Calculated properties

[RPBE] P grain-boundary diffusion in fcc Ir along the Σ5 (210)[001] symmetric tilt boundary (remark: the same calculation in r2SCAN missed its lab check): energy of the substitutional P above the most stable state of P there = 0.00 eV, energy of the pair of substitutional P and a vacancy on Ir sites above the most stable state of P there = 0.77 eV, energy of the P interstitial or interstitialcy above the most stable state of P there = 0.10 eV